Calculated properties

| formula | space group | case | functional | DOS within ~0.4 eV of EF [states/eV per atom] |
|---|---|---|---|---|
| Ti2Co3Al3 | P4mm | point defect V_Co⁰ (next to 2 Al, 6 Co and 4 Ti), cell size N_atoms = 32 | HISS | 0.350 |